Calculated properties

r²SCAN gives the (001) surface of tetragonal Ca2ScPt7As3 (I-4m2) a surface energy σ of 1.07 J m⁻².

r²SCAN predicts that the (02-21) surface of β-TeO3 has a surface energy σ of 1.45 J m⁻².

r²SCAN gives the (01-13) surface of trigonal Sc3Cu2Ga (P-3m1) a surface energy σ of 1.45 J m⁻².

r²SCAN predicts that the (10-14) surface of rhombohedral Mn3Co4Ge (R-3m) has a surface energy σ of 2.18 J m⁻².